DFT results

- m-hafnia, complex of niobium replacing hafnium and an oxygen monovacancy (Nb_Hf–V_O), charge 0, spin 1/2, on the O site with 4 Hf at a mean 2.20 Å, about C1 symmetry, nucleus: Hf with 6 O at 2.03 to 2.24 Å, 3.41 Å from the atom with the most spin: DD-PBE0 on HSE06 geometries (remark: hardly checked against measurements for such a metal; the isotropic part lacks core polarization) isotropic ¹⁷⁷Hf hyperfine coupling a -11.0 MHz, axial ¹⁷⁷Hf hyperfine coupling b (A∥ = a + 2b) 0.88 MHz